reaction Ni(CH3CH(CH2)CH3)Cl* + H* → NiCl* + CH3CH(CH3)CH3* on Al/Ni-terminated NiAl(110) by optB88-vdW//rev-vdW-DF2 (remark: this method puts whole depositions too far uphill) -> reaction energy at infinite separation of the adsorbed species -0.35 eV
reaction Ir(CH3C(O)CHC(CH2)O)* → Ir* + CH3C(O)CHC(CH2)O* on Si-terminated IrSi(011) (axes b < a < c) by optB88-vdW//rev-vdW-DF2 (remark: this method puts whole depositions too far uphill) -> reaction energy at infinite separation of the adsorbed species -0.05 eV
surface step MoCl* + H* → Mo* + HCl* on a Mo(110) surface by r2SCAN+rVV10//rev-vdW-DF2 (remark: this method puts whole depositions too far uphill) -> reaction energy at infinite separation of the adsorbed species 2.36 eV
TiN(111), with a full layer of O in the places of the next N, and H on one O in three, reaction OH* + BuSH → SBu* + H2O (BuSH = butanethiol), 0.93 nm² cell by rev-vdW-DF2//r2SCAN+rVV10 (remark: not checked against measurements) -> ΔEr for non-interacting reactants going to non-interacting products 0.30 eV